Computed values

compound & method & remark & result \\
\hline
PtSSe on PtTeS & HSE06 with r2SCAN's spin-orbit shift & - & calculated band gap E$_{g}$ of PtTeS 1.23 eV; calculated band gap E$_{g}$ of PtSSe 2.11 eV \\
vertical HfSeS/GaS heterostructure of monolayers & HSE06 with r2SCAN's spin-orbit shift & - & calculated band gap E$_{g}$ of GaS 3.30 eV; calculated band gap E$_{g}$ of HfSeS 1.41 eV \\
vertical SnS/WSTe heterostructure of monolayers & HSE06 with r2SCAN's spin-orbit shift & - & calculated band gap E$_{g}$ of WSTe 1.65 eV; calculated band gap E$_{g}$ of SnS 2.13 eV \\
Bi2Te2S on BiTeBr & HSE06 with r2SCAN's spin-orbit shift & - & calculated band gap E$_{g}$ of BiTeBr 1.41 eV \\
vertical CdBr$_{2}$/Mo$_{0.25}$W$_{0.75}$Se$_{2}$ heterostructure of monolayers & HSE06 with r2SCAN's spin-orbit shift & - & calculated band gap E$_{g}$ of Mo$_{0.25}$W$_{0.75}$Se$_{2}$ 1.74 eV; calculated band gap E$_{g}$ of CdBr$_{2}$ 4.38 eV \\
vertical InSe/ZrNI heterostructure of monolayers & HSE06 with r2SCAN's spin-orbit shift & - & calculated band gap E$_{g}$ of ZrNI 1.17 eV; calculated band gap E$_{g}$ of InSe 2.39 eV \\
vertical CH/HfSe$_{2}$ heterostructure of monolayers & HSE06 with r2SCAN's spin-orbit shift & unreliable, as it has next to no gap & calculated band gap E$_{g}$ of HfSe$_{2}$ 1.13 eV; calculated band gap E$_{g}$ of CH 4.32 eV \\
vertical InOCl/HfSe$_{3}$ heterostructure of monolayers & HSE06 with r2SCAN's spin-orbit shift & - & calculated band gap E$_{g}$ of HfSe$_{3}$ 1.05 eV; calculated band gap E$_{g}$ of InOCl 4.25 eV \\
vertical PtTe$_{2}$/MoSeTe heterostructure of monolayers & HSE06 with r2SCAN's spin-orbit shift & - & calculated band gap E$_{g}$ of MoSeTe 1.59 eV; calculated band gap E$_{g}$ of PtTe$_{2}$ 0.646 eV \\
PdSe2 on WSSe & HSE06 with r2SCAN's spin-orbit shift & - & calculated band gap E$_{g}$ of WSSe 1.90 eV; calculated band gap E$_{g}$ of PdSe$_{2}$ 2.25 eV \\
vertical BN/ZrSe$_{3}$ heterostructure of monolayers & HSE06 with r2SCAN's spin-orbit shift & - & calculated band gap E$_{g}$ of ZrSe$_{3}$ 1.22 eV; calculated band gap E$_{g}$ of BN 5.65 eV \\
WSi2N4 on PtTe2 & HSE06 with r2SCAN's spin-orbit shift & - & calculated band gap E$_{g}$ of PtTe$_{2}$ 0.646 eV; calculated band gap E$_{g}$ of WSi$_{2}$N$_{4}$ 2.73 eV \\
vertical SnSe$_{2}$/GaS heterostructure of monolayers & HSE06 with r2SCAN's spin-orbit shift & - & calculated band gap E$_{g}$ of GaS 3.30 eV; calculated band gap E$_{g}$ of SnSe$_{2}$ 1.45 eV \\
vertical MgCl$_{2}$/phosphorene heterostructure of monolayers & HSE06 with r2SCAN's spin-orbit shift & - & calculated band gap E$_{g}$ of phosphorene 1.55 eV; calculated band gap E$_{g}$ of MgCl$_{2}$ 7.44 eV \\
vertical ZrSe$_{3}$/WTeS heterostructure of monolayers & HSE06 with r2SCAN's spin-orbit shift & - & calculated band gap E$_{g}$ of WTeS 1.65 eV; calculated band gap E$_{g}$ of ZrSe$_{3}$ 1.22 eV \\
vertical PbBi$_{2}$Te$_{4}$/HfNBr heterostructure of monolayers & HSE06 with r2SCAN's spin-orbit shift & - & calculated band gap E$_{g}$ of HfNBr 2.97 eV \\
vertical MoSSe/Mo$_{0.25}$W$_{0.75}$S$_{2}$ heterostructure of monolayers & HSE06 with r2SCAN's spin-orbit shift & - & calculated band gap E$_{g}$ of Mo$_{0.25}$W$_{0.75}$S$_{2}$ 2.05 eV; calculated band gap E$_{g}$ of MoSSe 1.94 eV \\
vertical PtSe$_{2}$/InSe heterostructure of monolayers & HSE06 with r2SCAN's spin-orbit shift & - & calculated band gap E$_{g}$ of InSe 2.39 eV; calculated band gap E$_{g}$ of PtSe$_{2}$ 1.74 eV \\
vertical YOI/PtSe$_{2}$ heterostructure of monolayers & HSE06 with r2SCAN's spin-orbit shift & - & calculated band gap E$_{g}$ of PtSe$_{2}$ 1.74 eV; calculated band gap E$_{g}$ of YOI 4.44 eV \\
MgAl2Se4 on SnSe2 & HSE06 with r2SCAN's spin-orbit shift & unreliable, as it has next to no gap & calculated band gap E$_{g}$ of SnSe$_{2}$ 1.45 eV; calculated band gap E$_{g}$ of MgAl$_{2}$Se$_{4}$ 2.10 eV \\